Computed values

GaInSb2 [C2/m, #12] by PBE => mean distance from the In site to its 8 nearest neighbours 3.219 Å